First-principles data

A neutral Vac_Cd center (site 1 of 2) in Mg2Cd3S5 in Imm2 (relative to the pure elements, supercell of 30 atoms) was studied in r2SCAN+D3(BJ), where its formation enthalpy equals 4.82 eV.
Within r2SCAN+SOC, a neutral Vac_Mg center (site 2 of 3) in Sr2Mg4Sn3Bi in P-4m2 (relative to the pure elements, supercell of 30 atoms) (remark: doubtful: it includes the strain energy of another functional's geometry) is found to have a formation enthalpy of 1.68 eV.
Within r2SCAN meta-GGA, a neutral Cu_i center in Sr2Au3CuGa4 in C222 (relative to the pure elements, supercell of 30 atoms) is found to have a formation enthalpy of 0.99 eV.
A neutral Ti vacancy in TiMnGaC in P-6m2 (32-atom cell, from the pure elements) was studied in PET-OMat-S (machine-learned potential), where its formation enthalpy equals 3.98 eV.
A neutral Ga_Mg center in MgGa2SnO6 in P-3m1 (relative to the pure elements, supercell of 40 atoms) was studied in DFT (PBEsol), where its formation enthalpy equals 1.46 eV.
A neutral Vac_La center in LaRu2GeN in Cmcm (relative to the pure elements, supercell of 30 atoms) was studied in MS0 (remark: doubtful: it includes the strain energy of another functional's geometry), where its formation enthalpy equals 4.71 eV.
A neutral Vac_Ru center in Mo2RuAl5 in P4/mmm (relative to the pure elements, supercell of 32 atoms) was studied in vdW-DF-cx (remark: doubtful: it includes the strain energy of another functional's geometry), where its formation enthalpy equals 0.42 eV.
Within HSE06 hybrid DFT, a neutral Pt-on-Pd antisite in Y3PtPd2Sn3 in P31m (27-atom cell, from the pure elements) (remark: doubtful: it includes the strain energy of another functional's geometry) is found to have a formation enthalpy of -0.54 eV.
Within PET-OMat-S (machine-learned potential), a neutral H_i center in Sc8Ta in I4/mmm (27-atom host supercell, Ta-rich regime) is found to have a formation enthalpy of -0.74 eV.
Within BLYP, a neutral Vac_Si center (site 2 of 2) in SnSi2Ge3 in P-4m2 (relative to the pure elements, supercell of 24 atoms) (remark: doubtful: it includes the strain energy of another functional's geometry) is found to have a formation enthalpy of 0.53 eV.
Within DFT (PBEsol), a neutral Vac_N center (3-fold site) in SrMg2WN4 in Pmn21 (relative to the pure elements, supercell of 32 atoms) (remark: doubtful: a label or description may not fit the structure that was computed) is found to have a formation enthalpy of 3.71 eV.
A neutral O vacancy (next to 2 Ti and 2 V) in V4HfTiO10 in Amm2 (48-atom cell, from the pure elements) was studied in r2SCAN meta-GGA, where its formation enthalpy equals 5.78 eV.
A neutral Al_Ga center (site 1 of 5) in InGa5Al2P8 in Pm (relative to the pure elements, supercell of 32 atoms) was studied in r2SCAN meta-GGA, where its formation enthalpy equals -0.46 eV.
Within r2SCAN+D3(BJ), a neutral Vac_O center (site 2 of 3) in SrIrZnO5 in C2/c (relative to the pure elements, supercell of 32 atoms) (remark: doubtful: it includes the strain energy of another functional's geometry) is found to have a formation enthalpy of 2.75 eV.
A neutral Vac_S center (site 2 of 4) in S in P212121 (relative to the pure elements, supercell of 32 atoms) was studied in r2SCAN+rVV10 (remark: doubtful: it includes the strain energy of another functional's geometry), where its formation enthalpy equals 0.18 eV.
Within HSE06 hybrid DFT, a neutral Vac_Mg center in MgLaSb2 in P4/nmm (relative to the pure elements, supercell of 32 atoms) (remark: doubtful: it includes the strain energy of another functional's geometry) is found to have a formation enthalpy of -0.42 eV.
Within r2SCAN meta-GGA, a neutral C interstitial in Mo6CoPt in P4/mmm (32-atom cell, from the pure elements) is found to have a formation enthalpy of -0.67 eV.
A neutral Vac_S center in Tl3TaS3Se in R3m (relative to the pure elements, supercell of 32 atoms) was studied in r2SCAN+SOC, where its formation enthalpy equals 4.08 eV.
Within DFT (PBEsol), a neutral Vac_Pd center (next to 2 Nb, 8 Pd and 2 Zn) in NbPd6Zn in P4/mmm (relative to the pure elements, supercell of 32 atoms) is found to have a formation enthalpy of 2.04 eV.
A neutral V vacancy in VCr3 in Cmcm (32-atom cell, V-rich) was studied in HSE06 hybrid DFT (remark: doubtful: it includes the strain energy of another functional's geometry), where its formation enthalpy equals 4.53 eV.
A neutral Vac_Ti center in CuTiO3 in P-1 (relative to the pure elements, supercell of 30 atoms) was studied in r2SCAN meta-GGA, where its formation enthalpy equals 12.48 eV.
Within r2SCAN+SOC, a neutral Ti_Mo center (site 3 of 3) in TiMo3Ge7Si in Pm (relative to the pure elements, supercell of 24 atoms) is found to have a formation enthalpy of -0.25 eV.
Within r2SCAN meta-GGA, a neutral Si_Co center (site 2 of 2) in RuCo3Si8 in Fmmm (relative to the pure elements, supercell of 24 atoms) is found to have a formation enthalpy of 1.74 eV.
A neutral Yb-on-Hg antisite in YbHg in Pm-3m (32-atom cell, Yb-rich) was studied in r2SCAN meta-GGA, where its formation enthalpy equals 0.22 eV.